Calculated properties

Zr4Zn2C (Fd-3m, no. 227); DFT (r2SCAN); N(EF) 0.52 per eV per atom
ScNi2RuB (P4/mmm, no. 123); DFT (r2SCAN); N(EF) 0.11 per eV per atom
Y2GaSn (Amm2, no. 38); DFT (r2SCAN); N(EF) 0.64 per eV per atom
BaSc4Zn5 (P4/mmm, no. 123); DFT (r2SCAN); N(EF) 0.70 per eV per atom
NbNi9Cu2 (P4/mmm); DFT (r2SCAN); N(EF) 0.73 per eV per atom
YPdPt4 (F-43m); DFT (r2SCAN); N(EF) 0.57 per eV per atom
BaMnPdAs2 (I-4m2); DFT (r2SCAN); N(EF) 0.45 per eV per atom
CuTaVS4 (Imma); DFT (r2SCAN); N(EF) 0.33 per eV per atom
Sc3IrPd2Sn3 (P-62m, no. 189); DFT (r2SCAN); N(EF) 0.35 per eV per atom
Y3Ru2Ga9 (Immm, no. 71); DFT (r2SCAN); N(EF) 0.31 per eV per atom
Ba2PtZn7 (P-4m2, no. 115); DFT (r2SCAN); N(EF) 0.58 per eV per atom
V3Fe5B2 (P4/mbm); DFT (r2SCAN); N(EF) 0.38 per eV per atom
Ba3Sr6Ag (P21/m, no. 11); DFT (r2SCAN); N(EF) 0.79 per eV per atom
YCu2Sn2 (P21/m); DFT (r2SCAN); N(EF) 0.29 per eV per atom
Cu4As (I4/m, no. 87); DFT (r2SCAN); N(EF) 0.30 per eV per atom
K4Sb3 (Cmcm, no. 63); r²SCAN+rVV10; N(EF) 0.24 per eV per atom
CsHgTe2 (Cccm, no. 66); r²SCAN+rVV10; N(EF) 0.28 per eV per atom
Pd2SnSb (P-6m2); DFT (r2SCAN); N(EF) 0.35 per eV per atom
Sn4AsSe6 (Cc, no. 9); r²SCAN+rVV10; N(EF) 0.40 per eV per atom
LaPd6B (R-3m); DFT (r2SCAN); N(EF) 0.34 per eV per atom
EuPtAs (I41md, no. 109); DFT (r2SCAN); N(EF) 0.73 per eV per atom
Sr2Pt3Al4Ge (P-4m2); DFT (r2SCAN); N(EF) 0.49 per eV per atom
Y5P4S (I4/m); DFT (r2SCAN); N(EF) 0.18 per eV per atom
PtSbS (P213); DFT (r2SCAN); N(EF) 0.42 per eV per atom
YScCr2B8 (Pmc21, no. 26); DFT (r2SCAN); N(EF) 0.041 per eV per atom
Zr2Cu3Zn4 (Fmmm, no. 69); DFT (r2SCAN); N(EF) 0.57 per eV per atom
Ag7SbSe6 (R3, no. 146); DFT (r2SCAN); N(EF) 0.069 per eV per atom
LaGdO2 (R-3m, no. 166); DFT (r2SCAN); N(EF) 0.27 per eV per atom
Fe14RuIr (Cmmm, no. 65); DFT (r2SCAN); N(EF) 0.68 per eV per atom
ScPd9In2 (P4/mmm, no. 123); DFT (r2SCAN); N(EF) 0.69 per eV per atom
HfNbCu2Sn4 (P4mm, no. 99); DFT (r2SCAN); N(EF) 0.23 per eV per atom
Ag4Zn (R-3m, no. 166); DFT (r2SCAN); N(EF) 0.24 per eV per atom